Within r²SCAN+rVV10, the 8-formula-unit SrTiO3 perovskite supercell with 5 Ba substituted for Sr (single quasirandom configuration, fully relaxed at zero pressure) (remark: not checked against measurements) is found to have an E − 0.375 E(perovskite SrTiO3) − 0.625 E(perovskite BaTiO3) of 17.3 meV per formula unit.